Calculated properties

compound & space group & functional & remark & result \\
\hline
intermetallic TiTa$_{15}$ & Pm$\bar{3}$m, #221 & GGA-PBEsol & without LO-TO splitting & highest optical phonon frequency at Γ 192 cm⁻¹ \\
SrLiTeF & P4/nmm & PBEsol+D3 & - & single-crystal elastic constant C33 63.50 GPa; single-crystal elastic constant C44 35.15 GPa; Poisson's ratio ν$_{H}$ in the Hill approximation 0.251; polycrystalline longitudinal elastic wave velocity v$_{l}$ 4.203 km/s; transverse acoustic velocity v$_{T}$ in polycrystalline form 2.424 km/s; θ$_{D}$^el 290.4 K \\
hafnium indium carbide (Hf$_{3}$InC) & Cmcm, #63 & PET-OMat-S (machine-learned potential) & - & K$_{0}$ 122 GPa \\
CoAg8 & I4/mmm & GGA-PBEsol & - & electronic DOS in a window of about ±0.2 eV centered on the Fermi energy 0.602 states/eV per atom; DOS spin polarization near E$_{F}$ -55.74 %; largest atomic spin magnetic moment 1.682 μ_B \\